Computed values

1. diffusion of the Si vacancy along the Σ3 (111)[1-10] symmetric tilt grain boundary in fluorite NiSi2: r²SCAN (remark: not checked against measurements) segregation energy relative to the same defect in bulk NiSi₂ (negative = favourable) 1.07 eV